Calculated properties

Within RPBE//r²SCAN+rVV10, the removal of one surface atom as Al(g) on initially bare Al(110), after adsorbing 26.7 O per nm² (0.90 nm² cell) (remark: not checked against measurements; a rebuilt layer, which a real surface needn't reach; an upper bound) is found to have a removal energy of the most easily removed site found, with surface species providing any ligands of 4.86 eV.
Within rev-vdW-DF2, CHCHCHC adsorbed on Si-terminated ZrSi2(021) (axes c < a < b) is found to have a nearest surface Si distance from adsorbate C of 1.87 Å, a nearest surface Zr distance from adsorbate C of 2.42 Å, a nearest surface Zr distance from adsorbate H of 2.32 Å, a length of the longest C-C bond within the adsorbed species of 1.47 Å and a r$_{max}$(C–H), adsorbate-internal bonds of 1.11 Å.